CaMgPt [Pnma, No. 62] | r2SCAN meta-GGA | formation energy: -0.87 eV/atom